With r2SCAN+rVV10, we obtain for a 4-atom Re cluster on α-cristobalite SiO2(101) with 4.9 single silanols per nm² (lowest heaped or upright form) (remark: may include a change of the surface itself) a shortest Re-Re internuclear distance in the cluster of 2.26 angstrom, a nearest-neighbor distance to a surface H atom of 2.32 angstrom, a cluster charge by Bader (QTAIM) partitioning of 0.25 e, a net Hirshfeld spin moment of the cluster of 1.9 Bohr magnetons and a binding energy of the cluster to the surface, relative to the free cluster in the same frozen geometry (positive if bound) of 2.36 eV.